Calculated properties

Calculations on thermal ALD of TiSi2 on Si-terminated C49-TiSi2(021) (axes a < c < b) from TiF4, then Si3H8 (doses: 10 Pa for 2 s then 100 Pa for 10 s, with 5 s purges) with a mean-field microkinetic model on optB88-vdW//rev-vdW-DF2 (worse than guessing on published processes) (remark: this model missed its lab check; some by-products' volatility is assumed; no growth of TiSi2; that may be false, as this functional puts deposition too far uphill) yield a net Si growth per cycle (100 °C) of 0.012 atoms/nm² and a net Ti growth per cycle (100 °C) of 0.0059 atoms/nm².